Simulation summary

diamond cubic Si (Fd-3m), interstitial Li, charge +1, atom: Si with 4 Si at 2.34 to 2.40 Å and 1 Li at 2.44 Å, 2.4 Å from the defect by r2SCAN ΔSCF (remark: such values missed their lab check; one k-point can split like atoms by about 0.3 eV; the frozen core may make Si's shifts 10 to 20% too large) → Si 2p core-level shift relative to the perfect crystal 0.50 eV, Si 2p BE shift due to initial-state effects, relative to the perfect lattice 0.53 eV, core-hole screening component of the silicon 2p XPS chemical shift vs. the defect-free crystal -0.03 eV
SiO2/Si(111) stack, Si atom (bonded to 3 O at 1.63 to 1.64 Å and 1 Si at 2.38 Å; 1.4 Å from the defect's centre; 2.4 Å into the amorphous SiO2 from the interface) at an O vacancy (charge 0; 2.2 Å into the amorphous SiO2 from the interface) in a stack by r2SCAN ΔSCF on HSE06 geometries (remark: atoms' shifts narrowly missed their lab check; one small model of the interface; the frozen core made Si's shifts 12% too large in test molecules) → change in the same atom's Si 2p binding energy on introducing the defect -0.77 eV